DFT results

| crystal | symmetry | case | theory | binding energy Eb of the least strongly bound hydrogen atom [eV] | V(pristine) − V(with one vacancy) for the most weakly bound H atom [Å3] | change in total magnetization of the cell upon extraction of one hydrogen atom [μB] |
|---|---|---|---|---|---|---|
| Sr2RhH6 | Fm-3m | element: H | r2SCAN meta-GGA | 0.54 | -0.7 | 0.00 |